DFT results

compound & symmetry & system & theory & remark & surface formation energy [J m⁻²] & experiment \\
\hline
BeZnO2(110) slab & I-42d, tetragonal & d_slab = 6.1 Å & DFT (PBE) & - & 1.0 & - \\
Al3GaP4(010) slab & Cm, monoclinic & d_slab = 5.8 Å & DFT (PBE) & doubtful: it includes the strain energy of another functional's geometry & 0.8 & - \\
K3P(0001) slab & P63/mmc, hexagonal & d_slab = 4.9 Å & DFT (PBEsol) & doubtful: it includes the strain energy of another functional's geometry & 0.2 & - \\
columbite TiO2(010) slab & - & d_slab = 11.0 Å & DFT (PBE) & doubtful: it includes the strain energy of another functional's geometry & 0.8 & TiO2 (rutile, P42/mnm): mean surface energy 2.2 J/m² (anhydrous surface) \\
B2 ScAg & Pm-3m & (110) surface, 4.9 Å film & r2SCAN+rVV10 & doubtful: it includes the strain energy of another functional's geometry & 1.4 & - \\
chalcopyrite AgGaSe2(110) slab & - & d_slab = 4.3 Å & PBEsol+D3(BJ) & doubtful: it includes the strain energy of another functional's geometry & 0.5 & - \\
Zn2SiO4(010) slab & Pbam, orthorhombic & d_slab = 14.1 Å & DFT (PBEsol) & - & 1.0 & - \\
WMoGeSi3(010) slab & Amm2, orthorhombic & d_slab = 4.6 Å & PET-OMAD-S (machine-learned potential) & - & 2.1 & - \\
hcp Ni & P63/mmc & (0001) surface, 10.2 Å film & MEAM (force field) & - & 1.6 & Ni (Fm-3m): mean surface energy 1.86 J/m² (in ultra high vacuum or helium) \\
CaMnSi & P4/nmm & (100) surface, 9.8 Å film & DFT-LDA & doubtful: it includes the strain energy of another functional's geometry & 1.4 & - \\
ZrTiSi2(010) slab & P21/m, monoclinic & d_slab = 3.7 Å & DFT-LDA & doubtful: it includes the strain energy of another functional's geometry & 2.2 & - \\
Ca2PbO4(010) slab & Pbam, orthorhombic & d_slab = 19.8 Å & PBE+D3 & doubtful: it includes the strain energy of another functional's geometry & 1.4 & - \\
CsSrBr3 & Pnma & (100) surface, 8.4 Å film & DFT (PBEsol) & - & 0.2 & - \\
high-temperature clinoenstatite (MgSiO3) & - & (001) face, d_slab = 9.8 Å & DFT (PBEsol) & - & 1.1 & - \\
Li4BaN2(110) slab & I41/amd, tetragonal & d_slab = 5.5 Å & DFT (PBE) & - & 0.9 & - \\
tetragonal SrMoO4(001) slab & - & d_slab = 9.1 Å & SevenNet-l3i5 (machine-learned potential) & - & 0.4 & - \\
Cd3Hg2SeTe4(100) slab & I-4m2, tetragonal & d_slab = 4.6 Å & PET-OMAD-S+D3(BJ) (machine-learned potential) & - & 0.4 & - \\
MgZnO2(11-20) slab & P3m1, trigonal & d_slab = 9.8 Å & DFT (PBEsol) & - & 1.2 & - \\
GaAlN2(100) slab & Pmn21, orthorhombic & d_slab = 7.9 Å & PET-OMat-S (machine-learned potential) & - & 2.0 & - \\
In2AlAsSb2 & Imm2 & (010) surface, 19.8 Å film & DFT (PBEsol) & doubtful: it includes the strain energy of another functional's geometry & 0.5 & - \\
ZnO(10-10) slab & - & d_slab = 11.2 Å & DFT (PBEsol) & - & 1.0 & - \\
C54 TiSi2(100) slab & - & d_slab = 4.8 Å & DFT (PBEsol) & - & 2.2 & - \\
Co3Pd4(100) slab & C2/m, monoclinic & d_slab = 10.5 Å & DFT-LDA & - & 2.2 & - \\
LaAu2Si2 & I4/mmm & (100) surface, 4.4 Å film & SevenNet-0 (machine-learned potential) & - & 0.7 & - \\